First-principles data

compound, space group, system, method, remark, CBM depth below vacuum [eV]
M-type GdTaO4, -, "(110) slab, d_slab = 9.6 Å", r2SCAN, -, 1.27
SrNiH6, R-3m, "(11-20) slab, d_slab = 11.6 Å", r²SCAN+rVV10, -, 3.63
Cu2MnSiS4, I-42m, "(100) slab, d_slab = 10.6 Å", HISS, -, 5.60
ordered Cs0.5Rb0.5HCl2, I422, "(100) slab, d_slab = 7.2 Å", PBEsol, -, 1.73
La2LuScO6, P3m1, "(11-20) slab, d_slab = 3.7 Å", PBEsol, -, 1.25
ordered In0.2Al0.8N, I-4, "(100) slab, d_slab = 10.6 Å", PBEsol+D3, -, 5.04
Bi2Sb4Se4Te5, Cm, "freestanding sheet, 2 layers thick", r²SCAN+D3(BJ), doubtful, 4.47
MnC2O6, R-3, "freestanding sheet, 1L nanosheet", rVV10, -, 6.23
LiO3, Imm2, "(100) surface, 5.4 Å film", r²SCAN+rVV10, -, 4.85
Ge6SnSe8, -, "V_Se^{0} (next to 2 Ge and 1 Sn) in a sheet, supercell of 30 atoms", HISS, -, 4.37
CoCl3, -, "V_Cl^{0} in a sheet, supercell of 32 atoms", HSE06, doubtful: the cell may not be fully relaxed, 5.82
HCdOF, Pmn21, "(100) slab, d_slab = 12.1 Å", vdW-DF3-opt2, -, 4.60